Calculated properties

Within RPBE//rev-vdW-DF2, Al(C2H5)2Cl on η2-CuAl(001), Al/Cu termination, axes chosen so that b < c < a (remark: the same calculation in rev-vdW-DF2 missed its lab check on binding energies) is found to have a ΔG_ads (harmonic approximation, 200 °C, 10 Pa) of 0.68 eV, a ΔG_ads (harmonic approximation, 300 °C, 10 Pa) of 0.95 eV and a ΔG_ads (harmonic approximation, 400 °C, 10 Pa) of 1.23 eV.
Within r2SCAN+rVV10 on r2SCAN geometries, Ni_i in amorphous Si4O5N2 (+2 charge state, Fermi level at the middle of the gap, averaged over supercells using the most stable site in each) (remark: not checked against measurements; a learned potential made the glass) is found to have a heat of solution relative to bulk Ni of 3.52 eV and a solution energy relative to an isolated Ni atom of -1.33 eV.
Within DFT-PBEsol, AlN in the flat-layer P6_3/mmc-type hexagonal structure (planarity imposed), with Li on 4.17% and Ta on 4.17% of cation sites (no applied stress, one SQS realization with cell contents Al44Li2Ta2N48) (remark: not checked against measurements) is found to have a unit-cell parameter a of 3.318 Å and a c-axis lattice parameter of 4.171 Å.
polar orthorhombic (Pca21) Hf0.25Zr0.75O2 with La on 6.25% of the cation sites and compensating vacancies on 1.56% of the O sites (stress-free, one quasi-random Zr23Hf7La2O63 cell, uniform polarization reversal through the tetragonal structure) was studied in r2SCAN+rVV10, where its V‡ per cation site equals 34.49 Å^3 and its calculated band gap (at the transition state) equals 3.93 eV.
Within a mean-field microkinetic model on optB88-vdW//rev-vdW-DF2 (worse than guessing on published processes), thermal atomic layer deposition of rhodium on Rh(100) with Rh(EtCp)(chd) as the precursor and O3 as the co-reactant (doses: 10 Pa for 2 s then 100 Pa for 10 s, with 5 s purges, chd: 1,3-cyclohexadiene) (remark: this model missed its lab check; the model has no sink for the precursor's carbon, so any that stays limits growth; no sign that the precursor is stable; saturation is unsure, as dense layers rebuild the surface) is found to have a high-temperature end of the ALD window for a scan from 50 to 400 °C of 400 °C.
Within DFT (r2SCAN), gallium interstitial migration in trimolybdenum silicide (space group Pm-3n) (remark: not checked against measurements) is found to have a migration barrier in all three dimensions of 1.22 eV and a formation energy of the highest transition state for Ga migration, referenced to bulk Ga of 7.46 eV.
A tungsten atom occupying a hafnium lattice site paired with a vacancy on the oxygen sublattice in HZO (space group Pc) (polar orthorhombic phase, Hf and Zr in alternate (001) planes, charge +1, spin 1/2, on the O site with 2 Hf and 2 Zr at a mean 2.19 Å, about C1 symmetry, nucleus: O with 1 W at 2.14 Å, 2 Zr at 2.16 to 2.23 Å, 1 Hf at 2.17 Å and 1 O at 2.45 Å, 2.14 Å from the atom with the most spin) was studied in r2SCAN on HSE06 geometries (remark: in a test radical the isotropic part was over 25% off the all-electron value), where its ¹⁷O Fermi contact term equals -1.79 MHz and its anisotropic ¹⁷O hyperfine coupling constant b (A∥ = a + 2b) equals -3.02 MHz.
interstitial O near the interface of amorphous Al2O3 on amorphous SiO2 (2.0 Å into the amorphous Al2O3 from interface 1, bonded to 1 Al + 1 O at charge +1, bonded to 3 Al at charge -2, Fermi level at the VBM of amorphous Al2O3, against O2 molecules) was studied in hybrid DFT (HSE06) (remark: one site in one model; includes a wider rearrangement of the stack; not converged with the cell's size; its depth differs with its charge; not checked against measurements), where its E^f (q = -1) equals 2.23 eV and its E^f (q = -2) equals 3.71 eV.
Within harmonic transition-state theory on rev-vdW-DF2, CH3OH* → CH2OH* + H* on Ru(10-15) with 1.2 nm⁻² of preadsorbed 1,3-cyclohexadiene (1.69 nm² cell, chd: 1,3-cyclohexadiene) (remark: this method missed its lab check on clean surfaces' barriers; any barrier to entering the layer is left out) is found to have a log₁₀ of the reaction probability per gas-surface collision at 300 °C, without blocking by the layer of -0.7.
Within DFT (r2SCAN), an O atom (bonded to 2 In and 1 Ga; 3.02 Å from the defect) at an O vacancy holding one H (charge +1; as H on metal; the missing O was bonded to 2 In, 1 Ga and 1 Zn; nearest metals Ga at 1.9 Å, Zn at 2.1 Å, In at 2.3 Å, In at 2.7 Å and In at 3.2 Å) in amorphous InGaZnO_x (In/Ga/Zn molar ratio 3/2/1) (remark: not checked against measurements; a learned potential made the glass; without the cell's charged background, about 0.2 eV higher per unit of positive charge; with the core hole its sign may differ) is found to have an initial-state O 1s binding energy relative to the average for oxygen in the defect-free film of 0.00 eV and an initial-state O 1s core-level shift (CLS) from the same atom's binding energy in the pristine structure of 0.09 eV.
Within RPBE//rev-vdW-DF2, H2* + Cl* → HCl* + H* on Mo(321) predosed to 7.2 Cl per nm² (1.11 nm² surface supercell) (remark: the barrier may be too high, as the path starts above the reactants' lowest state) is found to have a barrier height from the separately adsorbed reactants of 1.77 eV and a reverse barrier referenced to the products adsorbed separately of 0.90 eV.
A Si atom (bonded to 4 O at 1.60 to 1.65 Å; 3.5 Å from the defect's centre; 4.3 Å into the amorphous SiO2 from the other interface) at interstitial H (charge +1; 6.7 Å into the amorphous SiO2 from the interface) in a stack of monoclinic HfO2(001)/amorphous SiO2 stack was studied in PBEsol ΔSCF on HSE06 geometries (remark: atoms' shifts narrowly missed their lab check; one small model of the interface; the frozen core made Si's shifts 12% too large in test molecules), where its Si 2p XPS peak shift toward higher binding energy from the average position inside the amorphous SiO2 before the defect is introduced equals 0.76 eV, its initial-state contribution to the Si 2p core-level shift relative to the mean line position inside defect-free amorphous SiO2 equals 0.87 eV and its Si 2p CLS, screening part (ref. mean line inside defect-free a-SiO2) equals -0.11 eV.
Within rev-vdW-DF2, the band of the symmetric Ge-H stretch of GeH3 bonded to Ge (2 modes per cell) at the reacting site after the step Ge2H6(g) → GeH3* + GeH3* (at the two atoms of one dimer (bare Ge and bare Ge)) on (001) face of germanium (2×1 structure, rest of the surface covered with H) (2.6 nm² supercell) (remark: not checked against measurements; the product may have lower forms) is found to have a per-cell infrared absorption intensity for light polarized normal to the surface of 56 km/mol.
Within DFT (r2SCAN), the near-interfacial P_Si defect with H incorporated in HfO2-on-Si(001) (8.5 Å deep in Si, interface 1, top HfO2/Si(001) interface) (remark: one site in one model; the passivant doesn't stay bonded at the defect; not checked against measurements) is found to have a H binding energy with respect to the isolated atom, Fermi energy at the valence-band edge of Si (positive if binding is favourable) of 0.90 eV, a dissociation energy to release a free H atom with the Fermi level at midgap of Si (positive if bound) of 1.20 eV and a H detachment energy to a free atom (electron chemical potential at the Si conduction band bottom, positive if bound) of 1.58 eV.
Within HSE06-D3(BJ)//r2SCAN+rVV10 with a CCSD(T) cluster correction, the etch step (*O)3SiF + HCl(g) + H2O(g) → (*O)2SiClF + *OH + H2O(g) (HCl breaking the Si-O back bond, with H2O as the proton's relay) on (101) surface of α-cristobalite SiO2 with a single-silanol density of 4.9 nm⁻² (1.63 nm² supercell) (remark: r2SCAN+rVV10 missed its lab check on barriers; a higher saddle may lie on the way) is found to have a transition state energy ETS referenced to the free reactants of 0.91 eV and a reverse activation energy relative to the adsorbed products of 0.49 eV.
a free-standing (110) film of 6 cation layers cut from rutile (P42/mnm) TiO2 (2×1 cell, bare, doped with 1 Zr for Ti per 38 Å² cell, dopants in the outermost cation layer) was studied in one-shot HSE06 on r2SCAN+rVV10 orbitals and geometries (remark: not checked against measurements; one-shot gaps come out too wide in this compound; the k-mesh can miss a band edge), where its electron affinity χ on the dopant side equals 4.09 eV, its E_vac − E_CBM at the far surface equals 4.42 eV and its calculated band gap (counting any surface states) equals 3.92 eV.
An O atom (bonded to 3 Zn; to 4 Zn without the defect; 1.54 Å from the defect) at interstitial H (charge +1; as a hydroxyl; nearest metals Zn at 2.2 Å, Zn at 2.4 Å, Zn at 2.5 Å, Zn at 2.6 Å and Zn at 3.0 Å) in a-InZnO (In:Zn = 1:5) was studied in HSE06 on r2SCAN geometries (remark: such values missed their lab check; a learned potential made the glass; includes a lasting rearrangement of the glass; the sign means little, as η is near 1), where its ¹⁷O quadrupolar coupling constant C_Q equals 2.43 MHz.
W on Hf's site next to interstitial O in monoclinic HfO2 (space group P21/c) (charge +1, spin 1/2, about C1 symmetry, nucleus: Hf with 8 O at 2.05 to 2.36 Å, 2.11 Å from the atom with the most spin) was studied in hybrid DFT (HSE06) (remark: this charge is never the stable one; the isotropic part lacks core polarization), where its smallest-magnitude principal value of the ¹⁷⁷Hf hyperfine tensor equals -26.5 MHz, its ¹⁷⁷Hf principal hyperfine coupling constant (middle by magnitude) equals -26.8 MHz and its largest-magnitude principal value of the ¹⁷⁷Hf hyperfine tensor equals -28.5 MHz.
The etch step (*N)SiF3 + HF(g) + H2O(g) → *NH + H2O(g) + SiF4(g) (HF breaking the last Si-N back bond, with H2O as the proton's relay; once the site has reacted with 2 HF) on amorphous Si3N4 substrate covered with NH2 at 4.3 per nm² and NH at 4.3 per nm² (four-coordinate Si site, Si-F = 1.57/1.58/1.59 Å and Si-N = 1.68 Å in the initial state, 1.68 Å bond dissociates, 1.16 nm² periodic cell) was studied in rev-vdW-DF2//r2SCAN+rVV10 (remark: not checked against measurements; its edge-sharing tetrahedra may be unusually reactive; one patch of a glass that a learned potential made; one site of one small amorphous model; the reference surface relaxed to a lower form; the surface is metastable, as it has a lower form), where its net energy change from isolated reactants to isolated products equals -0.80 eV.
Within r2SCAN+rVV10, a single W adatom on two layers of pseudomorphic Zn on Cu(111) (remark: the adatom is metastable, as it's lower once it enters or rearranges the surface; functionals disagree on its spin; the added element's arrangement is assumed) is found to have a shortest distance to an Zn atom at the most stable adsorption site of 2.38 Å, an elevation above the unadsorbed surface's outermost atom at the energetically lowest site of 1.67 Å, a Bader charge q in the most favorable site of 0.04 e and a magnitude of the Hirshfeld atomic spin population N↑ − N↓ of the adatom at the minimum-energy site of 1.79 μ_B.
Within hybrid DFT (HSE06), a silicon vacancy close to the interface between a SiO2 overlayer and 4H-SiC(11-20) (5.3 Å into the 4H-SiC from interface 1, at a site bonded to 4 C, Fermi level at the VBM of 4H-SiC, against Si) (remark: one site in one model; the defect moves or rebonds away from this site; not checked against measurements) is found to have an E^f (q = +2) of 4.15 eV, an E^f (q = +1) of 5.43 eV and an E^f (q = 0) of 7.47 eV.
the loss of H from Ir(acac)(CO)2* to give Ir(CH3C(O)CC(CH3)O)(CO)2* and H* on Ir(211) precovered by B at 2.2 per nm² (1.82 nm² cell, acac: acetylacetonate) was studied in rev-vdW-DF2 (remark: this method missed its lab check on clean surfaces' barriers), where its ETS − EIS, with the adsorbed reactant as initial state equals 0.98 eV and its ETS relative to the gas-phase reactant equals -2.54 eV.
Within DFT (r2SCAN), BAs (F-43m) with O on 6.25% of the As sites (2.3×10²¹ cm⁻³) (periodic array of neutral dopants, at the undoped r2SCAN lattice, a competing form, site symmetry 3m) (remark: not checked against measurements) is found to have a ΔE vs. the preferred mm2-site-symmetry configuration of 0.30 eV, a mean bond distance between the oxygen atom and its first neighbours of 1.950 Å, a shortest nearest-neighbour bond length at the oxygen atom of 1.662 Å, a maximum O–ligand bond length of 2.816 Å, a displacement Δr of O relative to the host lattice site of 0.51 Å and a total magnetic moment per dopant of 1 μ_B.
The removal of one surface atom as TiBr4(g) on initially bare tetragonal SrTiO3(001), TiO2-ended, after adsorbing 5.0 HBr per nm² (1.21 nm² cell) was studied in rev-vdW-DF2//r2SCAN+rVV10 (remark: not checked against measurements; a rebuilt layer, which a real surface needn't reach; an upper bound), where its removal energy of the most easily removed site found, with surface species providing any ligands equals 4.93 eV.
Within PBEsol on r2SCAN+rVV10 geometries, a shorted capacitor of wurtzite Ga0.67Sc0.33N (0001) between B-ended ZrB2(0001) electrodes (8 cation planes thick, ordered alloy with zigzag chains of the rarer cation, AlB2-type ZrB2 strained to fit the film, abrupt single-domain model) (remark: the same calculation in r2SCAN+rVV10 missed its lab check; includes any change in the interface's bonding) is found to have an n-type SBH difference between polarization states (away from minus toward the electrode) of -0.89 eV.
A titanium atom occupying a gallium lattice site paired with the oxygen self-interstitial in beta-gallium oxide (charge 0, spin 1/2, on the Ga site with 6 O at a mean 2.00 Å, about C1 symmetry, nucleus: Ti with 7 O at 1.92 to 2.22 Å, part of the defect, 1.93 Å from the atom with the most spin) was studied in PBEsol on HSE06 geometries (remark: not checked against measurements; this charge is never the stable one), where its ⁴⁷Ti QCC equals 26.2 MHz.
Within harmonic transition-state theory on RPBE//rev-vdW-DF2, AlFI2* → AlI2* + F* on the Al-terminated NiAl(100) surface (remark: an adsorbate has partly split) is found to have a log10(k_rev/s⁻¹) at 300 °C, per site at unit coverages of 8.9.
Within HSE06 on r2SCAN geometries, an extra Sc atom in fluorosilicate glass (SiOF) with 7% F (charge 0, mean over cells' lowest sites) (remark: not checked against measurements; the glass is a bond-switching model) is found to have a solution energy relative to an isolated Sc atom of -2.65 eV.
Within DFT (r2SCAN), nickel disilicide (space group Fm-3m) is found to have a ΔEf of -0.35 eV atom⁻¹. Measurements on it find a formation enthalpy of -92.9 kJ/mol (298 K).
Within DD-PBE0 on r2SCAN geometries, one additional Ag atom in an H-free amorphous SiOC network with 9% C (in charge state 0, mean value across supercells) (remark: not checked against measurements; the glass is a bond-switching model; a lower path may be missing) is found to have a barrier for 10 Å migration out of its deepest site of 0.99 eV.
rock-salt CaO with 8 Zn for Ca in 16 formula units (one quasi-random cell, stress-free, space group P1) was studied in r2SCAN+rVV10 (remark: not checked against measurements), where its effective coordination number (ECN) of calcium equals 5.9, its maximum Ca displacement from the ideal position equals 0.15 Å and its maximum O displacement from the ideal position equals 0.55 Å.
Within PBE0-D3(BJ)//ωB97X-D3(BJ), the gas-phase reaction Ni(CH2CHCH2)Cp + BCl3 → NiCpCl + BCl2CH2CHCH2 (remark: not checked against measurements; spin-contaminated) is found to have a ΔHTS (298 K, singlet, step 1 of 2, vs. separated reactants) of 27.1 kJ/mol.